{"formula": "NaSrLaBr₆", "sg": "P3", "case": "neutral native lanthanum interstitial (Laᵢ), 27-atom cell", "xc": "PBEsol", "total magnetic moment per cell [μ_B]": 3, "largest single-site spin moment (m_max) [μ_B]": 0.654}
{"formula": "Sc₂GaAlN₄", "sg": "Pm", "case": "neutral scandium vacancy (VSc) (site 1 of 2), 32-atom cell", "xc": "HLE17", "total magnetic moment per cell [μ_B]": 3.002, "largest single-site spin moment (m_max) [μ_B]": 0.654}
{"formula": "K2UO4", "sg": "I4/mmm", "case": "Pu substituting for U, 1 in 5", "xc": "PBEsol", "total magnetic moment per cell [μ_B]": 2}
{"formula": "Rb₂Mn₃S₄", "sg": "Ibam", "case": "neutral oxygen interstitial defect (Oᵢ), 36-atom cell", "xc": "LDA", "remark": "not the ground state", "total magnetic moment per cell [μ_B]": 58, "largest single-site spin moment (m_max) [μ_B]": 4.686}